Calculated properties

Within ωB97M-V/SMD//B3LYP-D4, the Si–C bond-breaking reaction of Si(OH)2F-CH2SiH3 (a cluster modeling SiC or SiCO) with OH⁻ in water (extra explicit waters: 3, etchant: 1 M, mechanism: associative) (remark: this method missed its lab check; the change with temperature is unreliable) is found to have a Gibbs energy barrier at 80 °C (largest rise from the reactants or any minimum reached first) of 115.9 kJ/mol and a log10 of the Eyring rate per bond in s⁻¹ (80 °C, 1 mol/L of etchant) of -4.3.

Within ωB97M-V/SMD//B3LYP-D4, H3O⁺-mediated Ta–O bond hydrolysis in TaO(OH)2–OTaO(OH)2 (Ta2O5 cluster model) in aqueous solution (reactants plus 3 explicit H2O, etchant conc. 1 M, hydrolysis route) (remark: this method missed its lab check; the change with temperature is unreliable; the metal has fewer neighbors than in many solids, so may react far more easily than its film; the metal may hold too few waters; ωB97M-V's barriers on metals are below measured ones; forms with a further bridge, which can be much lower, were left out) is found to have a Gibbs energy barrier at 80 °C (largest rise from the reactants or any minimum reached first) of 78.8 kJ/mol, a log10 of the Eyring rate per bond in s⁻¹ (80 °C, 1 mol/L of etchant) of 1.2, a Gibbs energy barrier at 160 °C (largest rise from the reactants or any minimum reached first) of 80.4 kJ/mol and a log10 of the Eyring rate per bond in s⁻¹ (160 °C, 1 mol/L of etchant) of 3.3.